Computed values

## Cr2MoZn12 (space group I4/m)
LDA results
remark: doubtful: it includes the strain energy of another functional's geometry
E_f: 0.1 eV atom⁻¹

## C6Al2Cl10N2S4 (space group P-1), at a pressure of 1.5 GPa
GLLB-SC results
remark: doubtful
electron effective mass m*: 2.35 m₀

## TiMo6 (space group Fmmm)
r2SCAN+SOC results
density of states N(E) averaged over approximately EF ± 0.2 eV: 0.669 states/eV per atom

## MgCdCoAs2O8 (space group P1), (001) in-plane biaxial strain of -0.8%
HSE06 results
calculated energy band gap: 3.2 eV

## Ba2RuZnO6 (space group Fm-3m)
PBEsol+SOC results
remark: not the ground state
magnetic moment: 0.2 μ_B/atom

## Au4Ag (space group I4/m)
SevenNet-l3i5 (machine-learned potential) results
incompressibility: 125 GPa

## Ca5P8 (space group C2/m), (001) in-plane biaxial strain of -1%
PBEsol results
calculated energy band gap: 0.9 eV

## Zr4NiGa (space group P4/mcc), at a pressure of 12 GPa
PBEsol results
calculated energy band gap: 0.0 eV

## CuPt-ordered GaP0.5As0.5, at a pressure of 2 GPa
CHGNet 0.3.0 (machine-learned potential) results
V/N: 21 Å³/atom

## Al3NP2 (space group P3m1)
r2SCAN results
incompressibility: 108 GPa

## Pt3Fe4 (space group I4/mmm)
GAM results
magnetic moment: 1.9 μ_B/atom

## K3TaSeTe3 (space group R3m)
r2SCAN results
direction-averaged hole mass mh (harmonic mean): 0.710 m₀
C11: 19.71 GPa
C12: 10.74 GPa
C13: 9.17 GPa
C33: 27.82 GPa